Simulation summary

With TM, we obtain for PtZrTiSe6 in Cm, monoclinic a hole mass (harmonic mean over directions) of 0.727 m_e.
Calculations on BaNi4O8 in R-3m, rhombohedral with SCAN yield a density of states within about 0.4 eV of the Fermi level of 0.391 states/eV per atom, a spin polarisation near the Fermi level of 67.50 % and a largest spin moment on one atom of 1.500 μB.
With PET-OMat-S (machine-learned potential), we obtain for Ti6Al2P in P-62m, hexagonal an elastic constant C44 of 77.39 GPa, a Poisson's ratio (Hill average) of 0.290, a longitudinal speed of sound in a polycrystal of 6.868 km/s, a transverse speed of sound in a polycrystal of 3.732 km/s and an elastic Debye temperature of 488.4 K.
Calculations on Sr4IrAg3 in R-3m, rhombohedral with r²SCAN+rVV10 yield a volume of 26.9 Å³ per atom.